Calculated properties

| Formula | System | Theory | Remark | Result |
|---|---|---|---|---|
| the gas-phase reaction Co(acac)2 + H2O → Co(OH)(acac) + Hacac | acac: acetylacetonato | ωB97M-V//PBE0-D3(BJ) | not checked against measurements | enthalpy of reaction at 298 K 121.3 kJ/mol; Gibbs energy change on reaction at 298 K and 1 bar 101 kJ/mol; Gibbs energy change on reaction at 500 K and 1 bar 87 kJ/mol; Gibbs energy change on reaction at 700 K and 1 bar 72 kJ/mol |
| gas-phase reaction CH3CH(CH3)NCHCHNH → CH3CHCH3 + NHCHCHN | - | ωB97M-V//PBE0-D3(BJ) | not checked against measurements | enthalpy of reaction at 298 K 321.5 kJ/mol |
| Rh(acac) + HI → RhH(acac)I (oxidative addition, gas phase) | acac: acetylacetonate | PBE0-D3(BJ)//ωB97X-D3(BJ) | the same calculation in ωB97M-V missed its lab check on transition metals' reaction enthalpies; a ground state's spin is unsure | ΔH_rxn at 298 K -194.8 kJ/mol |
| gas-phase reaction WO2Br2 + H2 → WO2HBr + HBr | - | r2SCAN-D4//PBE0-D3(BJ) | not checked against measurements | enthalpy of reaction at 298 K 132.1 kJ/mol |